First-principles data

r2SCAN+rVV10 predicts that C14H20MnN2O10 (P-1) has an average QTAIM atomic volume of N of 11.0 Å3, an average QTAIM atomic volume of H of 3.9 Å3, an average QTAIM atomic volume of Mn of 10.0 Å3, an average QTAIM atomic volume of C of 8.9 Å3 and an average QTAIM atomic volume of O of 16.5 Å3. r2SCAN+rVV10 gives Cl3CsInTl (C2/m) an average QTAIM atomic volume of Cs of 38.1 Å3, an average QTAIM atomic volume of Tl of 31.5 Å3, an average QTAIM atomic volume of In of 28.1 Å3 and an average QTAIM atomic volume of Cl of 33.3 Å3. r2SCAN+rVV10 predicts that C6H8ClNO (P2_1/c) has an average QTAIM atomic volume of C of 9.7 Å3, an average QTAIM atomic volume of H of 5.0 Å3, an average QTAIM atomic volume of O of 15.7 Å3, an average QTAIM atomic volume of N of 12.3 Å3 and an average QTAIM atomic volume of Cl of 35.3 Å3. r2SCAN+U gives NiO9P2VZn (Pnma) an average QTAIM atomic volume of Zn of 10.7 Å3, an average QTAIM atomic volume of Ni of 8.7 Å3, an average QTAIM atomic volume of V of 6.9 Å3, an average QTAIM atomic volume of P of 2.8 Å3 and an average QTAIM atomic volume of O of 14.1 Å3. r2SCAN+rVV10 predicts that La3Se8Y5 (R-3m) has an average QTAIM atomic volume of La of 23.1 Å3, an average QTAIM atomic volume of Y of 16.3 Å3 and an average QTAIM atomic volume of Se of 31.7 Å3. r²SCAN gives BHf6Sn2 (P-62m) an average QTAIM atomic volume of Hf of 17.6 Å3, an average QTAIM atomic volume of B of 16.8 Å3 and an average QTAIM atomic volume of Sn of 28.3 Å3. r²SCAN gives GeNaPrS4 (P2_1/m) an average QTAIM atomic volume of Na of 10.5 Å3, an average QTAIM atomic volume of Pr of 19.9 Å3, an average QTAIM atomic volume of Ge of 12.1 Å3 and an average QTAIM atomic volume of S of 31.9 Å3. r2SCAN+rVV10 gives Na4Br3Cl (Pm-3m) an average QTAIM atomic volume of Na of 9.4 Å3, an average QTAIM atomic volume of Br of 40.9 Å3 and an average QTAIM atomic volume of Cl of 37.2 Å3. r²SCAN gives C3N4OZr8 (R-3m) an average QTAIM atomic volume of Zr of 11.6 Å3, an average QTAIM atomic volume of C of 14.2 Å3, an average QTAIM atomic volume of O of 11.9 Å3 and an average QTAIM atomic volume of N of 12.9 Å3. r2SCAN+rVV10 gives Co2NiTe6 (P-31m) an average QTAIM atomic volume of Ni of 12.6 Å3, an average QTAIM atomic volume of Co of 12.1 Å3 and an average QTAIM atomic volume of Te of 27.7 Å3. r2SCAN+U predicts that Ca3Cr2O12Si3 (Ia-3d) has an average QTAIM atomic volume of Ca of 11.0 Å3, an average QTAIM atomic volume of Cr of 7.7 Å3, an average QTAIM atomic volume of Si of 2.9 Å3 and an average QTAIM atomic volume of O of 13.3 Å3. r²SCAN predicts that Cd2La15Rh5 (R3m) has an average QTAIM atomic volume of La of 29.4 Å3, an average QTAIM atomic volume of Rh of 30.1 Å3 and an average QTAIM atomic volume of Cd of 33.9 Å3. r²SCAN predicts that BaHg6 (Pnma) has an average QTAIM atomic volume of Ba of 28.1 Å3 and an average QTAIM atomic volume of Hg of 27.7 Å3. r²SCAN predicts that CaYPd4In2 (P-6m2) has an average QTAIM atomic volume of Ca of 13.5 Å3, an average QTAIM atomic volume of Y of 15.4 Å3, an average QTAIM atomic volume of Pd of 22.9 Å3 and an average QTAIM atomic volume of In of 21.4 Å3. r²SCAN predicts that CoRuAl2 (P4/mmm) has an average QTAIM atomic volume of Co of 17.6 Å3, an average QTAIM atomic volume of Ru of 21.8 Å3 and an average QTAIM atomic volume of Al of 5.2 Å3. r²SCAN predicts that B4MoU (Pbam) has an average QTAIM atomic volume of U of 17.2 Å3, an average QTAIM atomic volume of Mo of 12.7 Å3 and an average QTAIM atomic volume of B of 8.3 Å3. r²SCAN predicts that HfNi10Sr (Pmmm) has an average QTAIM atomic volume of Sr of 16.0 Å3, an average QTAIM atomic volume of Hf of 13.5 Å3 and an average QTAIM atomic volume of Ni of 12.9 Å3. r²SCAN gives Zr2TiO6 (P42/mnm) an average QTAIM atomic volume of Zr of 10.1 Å3, an average QTAIM atomic volume of Ti of 6.9 Å3 and an average QTAIM atomic volume of O of 13.5 Å3. r²SCAN gives Rh4Sn3Y (R-3m) an average QTAIM atomic volume of Y of 14.2 Å3, an average QTAIM atomic volume of Rh of 19.2 Å3 and an average QTAIM atomic volume of Sn of 17.3 Å3. r2SCAN+U predicts that BaFeO6Po (C2) has an average QTAIM atomic volume of Ba of 26.0 Å3, an average QTAIM atomic volume of Fe of 7.1 Å3, an average QTAIM atomic volume of Po of 12.2 Å3 and an average QTAIM atomic volume of O of 16.0 Å3. r²SCAN gives Ag2AlLa4Zn (R-3m) an average QTAIM atomic volume of La of 25.5 Å3, an average QTAIM atomic volume of Ag of 29.6 Å3, an average QTAIM atomic volume of Zn of 28.5 Å3 and an average QTAIM atomic volume of Al of 31.5 Å3. r²SCAN predicts that AgBiOSe (Pca2_1) has an average QTAIM atomic volume of Ag of 18.6 Å3, an average QTAIM atomic volume of Bi of 19.3 Å3, an average QTAIM atomic volume of O of 12.5 Å3 and an average QTAIM atomic volume of Se of 26.4 Å3. r2SCAN+rVV10 predicts that I8Rb2Ta (C2/m) has an average QTAIM atomic volume of Rb of 30.1 Å3, an average QTAIM atomic volume of Ta of 14.4 Å3 and an average QTAIM atomic volume of I of 50.0 Å3. r²SCAN predicts that AuDyPb (F-43m) has an average QTAIM atomic volume of Dy of 18.2 Å3, an average QTAIM atomic volume of Au of 28.5 Å3 and an average QTAIM atomic volume of Pb of 31.1 Å3.